Simulation summary

rhombohedral La<sub>2</sub>AsTe in R-3m, +0.5% biaxial strain in the (11-20) plane
functional: HSE
volume: 31.7 Å³ per atom

Zr2GaAl3 in R-3m
functional: HSE
volume: 17.3 Å³ per atom